ScIn₂F₅ (C2/c) was studied in r²SCAN, where its F 2p PDOS per atom integrated over occupied states equals 5.6 and its occupied F 2p band centre relative to the VBM equals -5.05 eV.
LiZnPO4 (Pna21) was studied in r²SCAN, where its average electron effective mass equals 0.54 mₑ.
Within r²SCAN, CaNiZn₁₁ (C2/m) is found to have an ε″ (interband, 3 eV) of 14 and an ε″ (interband, 5 eV) of 5.0.
C₁₁H₁₁N₃O₄ (P1̄) was studied in r2SCAN+rVV10, where its electron density-of-states effective mass equals 6.0 mₑ, its N_c at 300 K equals 3.7e+20 cm⁻³, its energy of the next conduction band above the lowest one equals 0.00 eV, its hole mass equals 35 mₑ, its hole density-of-states effective mass equals 17 mₑ and its N_V (300 K) equals 1.7e+21 cm⁻³.
In₂NpI₄Br₂ (C2/m) was studied in r2SCAN+rVV10 shifted to the HSE06 gap, where its calculated offset of the absorption onset above the band gap equals 0.17 eV, its threshold energy for direct absorption of 10 per micrometer equals 2.57 eV, its direct absorption coefficient at 589 nm equals 2.5 per μm and its theoretical maximum power conversion efficiency of a 0.5 μm thick solar cell from direct absorption equals 21.1 %.
Within r²SCAN, Hf3NbFe4 (P4/mmm) (remark: metallic, and in good metals electrons carry most of the heat) is found to have a bulk-to-shear modulus ratio of 2.19, a longitudinal sound velocity of 4.75 km/s, a transverse wave speed c_T of 2.53 km/s, an average speed of sound of 2.82 km/s, a θ_D of 339 K and a minimum lattice thermal conductivity of 0.89 W/(m·K).
Within r2SCAN shifted to the HSE06 gap, Li₄GaRuO₆ (C2) is found to have a RI (long-wavelength limit) of 2.18, an electronic contribution to the dielectric constant of 4.75, a 589 nm refractive index of 2.31, a static electronic birefringence of 0.165, a refractive-index anisotropy at 589 nm of 0.237 and an Abbe value of 9.0.
Within r²SCAN, Sc2CuAl (P4/mmm) is found to have a reflectance at a wavelength of 450 nm of 50 %, a reflectance at a wavelength of 550 nm of 53 %, a reflectance at a wavelength of 633 nm of 55 % and a reflectance at a wavelength of 650 nm of 55 %.
Ca₂RhIn₃ (P6₃/mmc) was studied in r²SCAN, where its reflectance trough wavelength equals 570 nm and its reflectance at the dip minimum equals 54 %.
La₂MgNi₃Ga₄ (P4̄m2) was studied in r²SCAN, where its Mg NQCC (absolute value) equals 1.63 MHz and its highest nuclear quadrupole resonance frequency of magnesium equals 0.490 MHz.
Within r²SCAN, Sc2Ni2Ge (Immm) is found to have a modulus of elasticity in shear of 44.9 GPa, a Young's modulus (Y) of 120 GPa, a Poisson's coefficient ν of 0.34, a ρ of 5.94 g/cc, a bulk modulus of elasticity of 123 GPa and a universal anisotropic index of 1.5.
P₃TeO₉ (Cc) was studied in r²SCAN, where its second-order elastic constant C46 equals 3.7 GPa.
Within r2SCAN+rVV10, AgPuH₂Cl₈ (P1̄) is found to have a N_V (300 K) of 6.6e+20 cm⁻³, an energy separation to the next valence band of the same spin of 0.00 eV and a ΔE to VB top of opposite spin of 0.03 eV.
Ba₃Pd₂Sn₂ (Pbcm) was studied in r²SCAN, where its Fermi-level density of states g(E_F) in the presence of SOC equals 0.41 per eV per atom.
Within r²SCAN, BaRhPt₂In₄ (R3̄m) is found to have a bare intraband plasma frequency ħω_p of 4.40 eV, an unscreened plasma energy (minimum over polarisation directions) of 2.21 eV, a lowest plasmon energy of 11.17 eV, a −ε′/ε″ (633 nm) of 0.35, a solar absorptance of an opaque sample of 43 % and a visible light transmission (VLT) through a 10 nm film of 40 %.
CuMgO₂ (I4₁/amd) was studied in HSE06, where its calculated energy band gap equals 3.0 eV.
Within r²SCAN, SrZnPoO (P6₃mc) is found to have a Zn–O nearest-neighbor distance of 1.89 Å, a Sr–O nearest-neighbor distance of 2.51 Å and a Zn–Po nearest-neighbor distance of 2.73 Å.
HgC₄N₂H₄Cl₂ (C2/m) was studied in r2SCAN+rVV10, where its principal EFG component V_zz at the H site equals 2.65 ×10²¹ V/m², its EFG asymmetry parameter η at the H site equals 0.06, its H NQCC (absolute value) equals 0.183 MHz, its highest nuclear quadrupole resonance frequency of hydrogen equals 0.140 MHz, its principal EFG component V_zz at the Cl site equals -8.16 ×10²¹ V/m² and its EFG asymmetry parameter η at the Cl site equals 0.12.
Within r2SCAN+rVV10, C₄H₁₄F₅InN₂ (Ibam) is found to have a second-order elastic constant C44 of 17.6 GPa, a second-order elastic constant C55 of 10.0 GPa and a second-order elastic constant C66 of 15.7 GPa.
Within r²SCAN, NaNpO4 (Cmmm) is found to have a ρ of 6.30 g/cc.
Within r²SCAN, Ru₆Al₅As (Immm) is found to have a real permittivity ε′ at 633 nm of 3.1 and an imaginary part of the dielectric constant at a wavelength of 633 nm of 5.2.
Ni₃Au₂Sn₂ (R3̄m) was studied in r²SCAN, where its modulus of elasticity in shear equals 36.3 GPa, its Young's modulus (Y) equals 100 GPa, its Poisson's coefficient ν equals 0.38, its ρ equals 12.2 g/cc, its bulk modulus of elasticity equals 142 GPa and its universal anisotropic index equals 0.55.
Within HSE06, Ba2CeO4 (I4/mmm) is found to have a calculated lowest direct bandgap of 4.45 eV, a calculated electronic band gap E_g with SOC included of 4.12 eV and a calculated spin-orbit-corrected direct band-gap energy of 4.29 eV.
Within r²SCAN, Na₃Zn₂O₄ (Pnnm) is found to have a local magnetic moment on Zn of 0.04 Bohr magnetons.